S at the Σ11 (332)[1-10] symmetric tilt grain boundary in bcc Mo (one solute atom per 0.93 nm²) was studied in r2SCAN (remark: not checked against measurements), where its FS segregation energy with the solute staying at the site exposed by cleavage, substitutional site in bulk Mo as zero (negative = bound) equals -4.50 eV.